Crystal & System & Theory & Remark & Ionization energy [eV] \\
\hline
Mo2SSe3 & nanosheet, +1% uniaxial strain along a shortest lattice vector & HSE06 & doubtful & 5.74 \\